compound  case  theory  remark  Ga 1s binding energy shift in the initial-state approximation, relative to the Ga mean in the pristine film [eV]  change in the atom's initial-state Ga 1s binding energy on introducing the defect [eV]
amorphous Ga2O3  Ga atom (bonded to 5 O; 3.88 Å from the defect) at interstitial H (charge +1; as a hydroxyl; nearest metals Ga at 2.4 Å, Ga at 2.5 Å, Ga at 2.5 Å, Ga at 2.7 Å and Ga at 2.8 Å)  r2SCAN meta-GGA  not checked against measurements; a learned potential made the glass; without the cell's charged background, about 0.2 eV higher per unit of positive charge; with the core hole its sign may differ  -0.15  0.00
amorphous InGaZnO$_4$ generated with a cooling rate of 270 K/ps  Ga atom (neighbours O at 1.84, 1.90 and 1.92 Å; H at 1.61 Å; nearest metal Zn at 3.08 Å; 1.62 Å from the defect) at an O vacancy holding two H (charge 0; as two H on metals; the missing O was bonded to 2 Ga and 1 Zn; nearest metals Zn at 1.8 Å, Ga at 2.0 Å, Ga at 2.2 Å, In at 3.6 Å and Zn at 3.7 Å)  r2SCAN meta-GGA  not checked against measurements; a learned potential made the glass; includes a lasting rearrangement of the glass; with the core hole its sign may differ  0.19  -0.31
amorphous In-Ga mixed oxide with a molar In-to-Ga ratio of 1:5  Ga atom (bonded to 4 O; 3.78 Å from the defect) at an O vacancy holding one H (charge -1; as H on metal; the missing O was bonded to 3 Ga; nearest metals Ga at 1.6 Å, In at 1.8 Å, Ga at 2.1 Å, Ga at 3.1 Å and Ga at 3.4 Å)  r2SCAN meta-GGA  not checked against measurements; a learned potential made the glass; metals trap two of the electrons, and in HSE06 such forms are almost never as stable as charge +1; without the cell's charged background, about 0.2 eV higher per unit of positive charge; with the core hole its sign may differ  0.23  0.23
amorphous 2:1:2 indium-gallium-zinc oxide  Ga atom (bonded to 4 O; to 5 O without the defect; 3.93 Å from the defect) at an O vacancy (charge 0; the missing O was bonded to 1 In and 2 Ga; nearest metals Ga at 1.2 Å, In at 1.9 Å, Ga at 2.1 Å, Ga at 3.3 Å and Zn at 3.4 Å)  r2SCAN meta-GGA  not checked against measurements; a learned potential made the glass; it may ionize in a larger cell; with the core hole its sign may differ  0.05  -0.22
amorphous In-Ga-Zn oxide (In:Ga:Zn = 1:3:6)  Ga atom (bonded to 4 O; 2.78 Å from the defect) at an O vacancy (charge +2; the missing O was bonded to 1 Ga and 2 Zn; nearest metals Zn at 1.9 Å, Ga at 2.4 Å, Zn at 2.5 Å, Ga at 2.8 Å and Zn at 3.6 Å)  r2SCAN meta-GGA  not checked against measurements; a learned potential made the glass; without the cell's charged background, about 0.2 eV higher per unit of positive charge; with the core hole its sign may differ  0.15  0.01
amorphous 2:1:1 indium-gallium-zinc oxide  Ga atom (bonded to 4 O; 3.61 Å from the defect) at interstitial H (charge +1; as a hydroxyl; nearest metals Ga at 2.4 Å, In at 2.7 Å, In at 2.8 Å, Ga at 2.9 Å and Zn at 3.0 Å)  r2SCAN meta-GGA  not checked against measurements; a learned potential made the glass; without the cell's charged background, about 0.2 eV higher per unit of positive charge; with the core hole its sign may differ  0.27  0.03
amorphous 1:3:2 indium-gallium-zinc oxide  Ga atom (bonded to 4 O; 2.81 Å from the defect) at an O vacancy holding one H (charge +1; as H on metal; the missing O was bonded to 1 In and 2 Ga; nearest metals Ga at 1.8 Å, In at 2.1 Å, Ga at 2.8 Å, Ga at 3.2 Å and Ga at 3.2 Å)  r2SCAN meta-GGA  not checked against measurements; a learned potential made the glass; without the cell's charged background, about 0.2 eV higher per unit of positive charge; with the core hole its sign may differ  0.36  -0.11
amorphous 1:2:1 indium-gallium-zinc oxide  Ga atom (neighbours O at 1.84, 1.86, 1.97 and 2.06 Å; H at 1.66 Å; nearest metal In at 3.20 Å; 1.66 Å from the defect) at an O vacancy holding one H (charge -1; as H on metal; the missing O was bonded to 1 In, 2 Ga and 1 Zn; nearest metals Ga at 1.8 Å, In at 2.0 Å, In at 2.2 Å, Zn at 2.5 Å and In at 3.2 Å)  r2SCAN meta-GGA  not checked against measurements; a learned potential made the glass; the structure isn't a minimum in HSE06; metals trap two of the electrons, and in HSE06 such forms are almost never as stable as charge +1; without the cell's charged background, about 0.2 eV higher per unit of positive charge; with the core hole its sign may differ  -0.12  -0.24
amorphous Ga-Zn mixed oxide with a molar Ga-to-Zn ratio of 1:1  Ga atom (bonded to 4 O; 2.27 Å from the defect) at interstitial H (charge -1; as a hydroxyl; nearest metals Zn at 2.3 Å, Ga at 2.3 Å, Ga at 2.5 Å, Ga at 3.2 Å and Zn at 3.3 Å)  r2SCAN meta-GGA  not checked against measurements; a learned potential made the glass; it may ionize in a larger cell; metals trap two of the electrons, and in HSE06 such forms are almost never as stable as charge +1; includes a lasting rearrangement of the glass; without the cell's charged background, about 0.2 eV higher per unit of positive charge; with the core hole its sign may differ  -0.17  -0.19
amorphous In-Ga mixed oxide with a molar In-to-Ga ratio of 1:2  Ga atom (bonded to 4 O; 3.27 Å from the defect) at interstitial H (charge -1; as H on metal; nearest metals Ga at 1.5 Å, Ga at 2.1 Å, In at 2.8 Å, Ga at 2.8 Å and In at 2.9 Å)  r2SCAN meta-GGA  not checked against measurements; a learned potential made the glass; usually not the lowest form at this charge; without the cell's charged background, about 0.2 eV higher per unit of positive charge; with the core hole its sign may differ  0.22  0.11
amorphous In-Ga oxide (In:Ga = 1:1)  Ga atom (bonded to 4 O; to 5 O without the defect; 3.46 Å from the defect) at an O vacancy (charge 0; the missing O was bonded to 2 In and 1 Ga; nearest metals Ga at 1.5 Å, In at 1.7 Å, In at 2.7 Å, Ga at 3.1 Å and Ga at 3.2 Å)  r2SCAN meta-GGA  not checked against measurements; a learned potential made the glass; with the core hole its sign may differ  0.56  0.11